DFT results

According to r²SCAN, Sn3Ge (P-4m2, No. 115) has a mass per unit volume of 5.54 g cm⁻³, an energy relative to competing phases of 39 meV atom⁻¹, a cohesive energy per atom of 3.34 eV per atom and a DOS at the Fermi level of 0.04 per eV per atom.
According to r²SCAN+U, RuTiO4 (I4_1md, No. 109) has a mass per unit volume of 5.55 g cm⁻³ and an energy relative to competing phases of 31 meV atom⁻¹.
According to r²SCAN, Ir2AuO2F8 (P-1, No. 2) has a mass per unit volume of 6.57 g cm⁻³, a cohesive energy per atom of 3.63 eV per atom and a DOS at the Fermi level of 0.263 per eV per atom.
At the r²SCAN level, Sr5As2O2 (Ima2) shows a mass per unit volume of 4.25 g cm⁻³ and a cohesive energy per atom of 4.33 eV per atom.
At the r²SCAN+rVV10 level, In9C20F18 (P1) shows a mass per unit volume of 4.22 g cm⁻³, an energy relative to competing phases of 31 meV atom⁻¹, a cohesive energy per atom of 5.55 eV per atom and a DOS at the Fermi level of 0.00 per eV per atom.
According to r²SCAN, MoZnN2 (R3m, No. 160) has a mass per unit volume of 7.48 g cm⁻³, an energy relative to competing phases of 10 meV atom⁻¹ and a cohesive energy per atom of 4.60 eV per atom.
According to r²SCAN, Al2CuNi3Ta2 (Pn-3m, No. 224) has a mass per unit volume of 10.27 g cm⁻³, an energy relative to competing phases of 57 meV atom⁻¹, a cohesive energy per atom of 5.49 eV per atom and a DOS at the Fermi level of 0.38 per eV per atom.
According to r²SCAN, Y5Pt3 (Amm2) (no spin) has a mass per unit volume of 8.42 g cm⁻³, a cohesive energy per atom of 5.65 eV per atom and a DOS at the Fermi level of 0.684 per eV per atom.
At the r²SCAN level, MnZrSb (F-43m, No. 216) shows a mass per unit volume of 7.04 g cm⁻³, an energy relative to competing phases of 243 meV atom⁻¹, a cohesive energy per atom of 4.12 eV per atom and a DOS at the Fermi level of 0.72 per eV per atom.
According to r²SCAN+U, Fe2O3 (I4_1/amd, No. 141) has a mass per unit volume of 4.71 g cm⁻³ and an energy relative to competing phases of 98 meV atom⁻¹. As measured, Fe2O3 (hematite, R-3c) has a density of 5.2 g/cm³ (298 K).
At the vdW-DF-cx level, La2NI3 (P-1, No. 2) shows a mass per unit volume of 5.53 g cm⁻³.
According to r²SCAN+U, MnHgCu3SbO6 (C2, No. 5) has a mass per unit volume of 6.69 g cm⁻³ and an energy relative to competing phases of 88 meV atom⁻¹.